compound; system; functional; remark; electronic reaction energy [eV]; reaction free energy with each gas at 1 bar (200 °C) [eV]; reaction free energy with each gas at 1 bar (300 °C) [eV]; reaction free energy with each gas at 1 bar (400 °C) [eV]
the reaction RhCp(CO)2(g) + 1/2 chd(g) → Rh(s) + 1/2 C6H6(g) + CpH(g) + 2 CO(g); chd: 1,3-cyclohexadiene; optB88-vdW//rev-vdW-DF2; this method missed its lab check, putting depositions too far uphill; 1.15; -0.31; -0.59; -0.86
reaction Ru(MeCp)2(g) + 24 H2O(g) → Ru(s) + 12 CO2(g) + 31 H2(g); -; rev-vdW-DF2; this method missed its lab check, putting depositions too far uphill; 10.92; -3.58; -5.47; -7.45
reaction MoO2F2(g) + H2O(g) → Mo(s) + 3/2 O2(g) + 2 HF(g); -; RPBE//rev-vdW-DF2; this method missed its lab check, putting depositions too far uphill; 7.80; 6.83; 6.64; 6.45
net ALD reaction TiCl₄(g) + 4 SiH₂I₂(g) → TiSi₂(s) + 8 HI(g) + 2 SiCl₂(g); -; rev-vdW-DF2; this method missed its lab check, putting depositions too far uphill; 7.66; 4.19; 3.56; 2.92
the reaction Ta(CH3)3Cl2(g) + 2 SiCl4(g) + 13/2 H2(g) → TaSi2(s) + 3 CH4(g) + 10 HCl(g); -; optB88-vdW//rev-vdW-DF2; this method missed its lab check, putting depositions too far uphill; 4.52; 2.45; 1.96; 1.49
reaction Ir(acac)(CO)2(g) + 12 N2O(g) → Ir(s) + 7 CO2(g) + 3/2 H2(g) + 12 N2(g) + 2 H2O(g); acac: acetylacetonate; RPBE//rev-vdW-DF2; this method missed its lab check, putting depositions too far uphill; -29.31; -36.51; -37.83; -39.18
reaction 2 NiCp2(g) + SiHCl3(g) + 3 H2(g) → Ni2Si(s) + 4 CpH(g) + 3 HCl(g); -; RPBE//rev-vdW-DF2; this method missed its lab check, putting depositions too far uphill; -1.32; -1.96; -2.15; -2.33
reaction 3 Rh(acac)3(g) + 4 SiH3N(CH3)2(g) → Rh3Si4(s) + 4 CH3NCH2(g) + 9 CH3CCH(g) + 63/8 CH2CO(g) + 9/4 CO2(g) + 8 H2(g) + 45/8 H2O(g); acac: acetylacetonate; rev-vdW-DF2; this method missed its lab check, putting depositions too far uphill; 28.53; 3.21; -1.43; -6.04
the reaction 5 MoCl4(g) + 16 SiHCl3(g) → Mo5Si3(s) + 13 SiCl4(g) + 16 HCl(g); -; optB88-vdW//rev-vdW-DF2; this method missed its lab check, putting depositions too far uphill; -1.41; -4.60; -5.21; -5.83
the reaction Ti(N(CH3)2)4(g) + Al(CH3)3(g) → TiAl(s) + 4 HCN(g) + 1/2 H2(g) + 7 CH4(g); -; optB88-vdW//rev-vdW-DF2; this method missed its lab check, putting depositions too far uphill; 4.27; -2.49; -3.74; -4.98
reaction Ni(iPr-dad)2(g) + 4 SiH3Cl(g) → NiSi2(s) + 4 CH3C(CH2)NH2(g) + 2 SiCl2(g) + 2 C2H4(g) + 4 H2(g); iPr-dad: 1,4-diisopropyl-1,4-diazabutadiene; r2SCAN+rVV10//rev-vdW-DF2; this method missed its lab check, putting depositions too far uphill; 3.82; -1.69; -2.79; -3.89
reaction Pt(CH3)3Cp(g) + 2 H2(g) → Pt(s) + CpH(g) + 3 CH4(g); -; rev-vdW-DF2; this method missed its lab check, putting depositions too far uphill; -3.34; -3.72; -3.85; -3.96
reaction Ru(dmbd)(CO)3(g) + 6 Al(C2H5)3(g) → RuAl6(s) + dmbd(g) + 9 C2H4(g) + 9 C2H6(g) + 3 CO(g); dmbd: 2,3-dimethylbutadiene; optB88-vdW//rev-vdW-DF2; this method missed its lab check, putting depositions too far uphill; 2.51; -7.11; -8.97; -10.79
gas-to-solid reaction forming one NbSi₂(s) from NbBr₅(g) and 13/4 SiH₂Cl₂(g), with 5/4 SiBr₄(g) and 13/2 HCl(g) as by-products; -; r2SCAN+rVV10//rev-vdW-DF2; this method missed its lab check, putting depositions too far uphill; 3.35; 1.36; 0.98; 0.59
the reaction SiH3Cl(g) → 3/4 Si(s) + 1/4 SiCl4(g) + 3/2 H2(g); -; optB88-vdW//rev-vdW-DF2; not checked against measurements; -0.17; -0.50; -0.56; -0.62
the reaction 13 Al(CH3CH(CH2)CH3)3(g) + 9/2 [Cu(Me-amd)]2(g) → Cu9Al4(s) + 9 Al(CH3CH(CH2)CH3)2(Me-amd)(g) + 21 CH3C(CH2)CH3(g) + 21/2 H2(g); Me-amd: N,N'-dimethylacetamidinate; rev-vdW-DF2; this method missed its lab check, putting depositions too far uphill; -6.20; -25.49; -28.90; -32.34